DFT results

DFT (r2SCAN) run on a regular Si-Si bond near the interface of SiO2 on relaxed Si0.5Ge0.5(001), 0.7 Å into the Si0.5Ge0.5 from interface 2, at a site bonded to 1 Ge + 1 O + 2 Si (remark: one site in one model; shallow levels aren't counted) finished: stable charge state for E_F from E_V to E_C in Si0.5Ge0.5 = 0.00 e